{"formula": "SrLaNiTaO6", "sg": "Cm", "xc": "r²SCAN+U", "5d-projected electron count per Ta site in the occupied bands": 2.4, "occupied Ta 5d band centre relative to the VBM [eV]": -4.70, "2p-projected electron count per O site in the occupied bands": 5.0, "occupied O 2p band centre relative to the VBM [eV]": -3.08}